According to PBE, Hf₃TiNb₂N₆ (C2/m) (-3% uniaxial strain along [001]) has a density of states within about 0.4 eV of the Fermi energy of 0.365 states/eV per atom, a strain energy per atom of 11.71 meV/atom and an axial stress under uniaxial loading (tensile positive) of -11.32 GPa.

At the PBEsol level, SnTe₂ (tin ditelluride) (Pa-3) shows a density of states within about 0.4 eV of the Fermi energy of 0.489 states/eV per atom.

According to PBE, pyrite-type platinum diantimonide (Pa-3) (+3% biaxial strain in the (001) plane) has a density of states within about 0.4 eV of the Fermi energy of 0.266 states/eV per atom, a strain energy per atom of 28.18 meV/atom and a ⟨σ_∥⟩ (tension positive) of 5.936 GPa.

At the RPBE level, CoCuAl4O8 (F-43m) (remark: doubtful) shows a density of states within about 0.4 eV of the Fermi energy of 0.327 states/eV per atom and a spin polarization near the Fermi level of -91.44 %.

According to r2SCAN, K3W4O12 (Im-3m) (at 16 GPa) (remark: doubtful) has a density of states within about 0.4 eV of the Fermi energy of 0.161 states/eV per atom.

At the optB86b-vdW level, La₇Co₃ (P6₃mc) shows a density of states within about 0.4 eV of the Fermi energy of 1.147 states/eV per atom.

According to PBE, CoNi₃Si₈ (C2/m) (+2.4% shear strain between [010] and [100]) has a density of states within about 0.4 eV of the Fermi energy of 0.218 states/eV per atom, a strain energy per atom of 1.194 meV/atom and a shear stress component of 1.175 GPa.

At the PBEsol level, Li₂VSe₂ (P-4m2) (spins alternating (100) planes) shows a density of states within about 0.4 eV of the Fermi energy of 0.508 states/eV per atom, a largest atomic spin magnetic moment of 2.247 μ_B and an energy difference E − E_FM (reference initialized as FM) of 60.95 meV per V atom.

According to PBEsol, CrVO4-type PVO4 (Cmcm) (no spin) (remark: doubtful) has a density of states within about 0.4 eV of the Fermi energy of 0.624 states/eV per atom.

At the LDA level, Ti2Sn2S5Se3 (Pm) (on the lattice of Zr2Sn2S5Se3) shows a density of states within about 0.4 eV of the Fermi energy of 0.332 states/eV per atom.

At the r2SCAN level, Zr₃Mo₂CrN₆ (P3m1) (remark: not the ground state) shows a density of states within about 0.4 eV of the Fermi energy of 0.361 states/eV per atom, a spin polarization near the Fermi level of 7.75 % and a largest atomic spin magnetic moment of 2.195 μ_B.

At the r2SCAN+rVV10 level, AlTaSe₄ (P-6m2) (remark: doubtful) shows a density of states within about 0.4 eV of the Fermi energy of 0.666 states/eV per atom.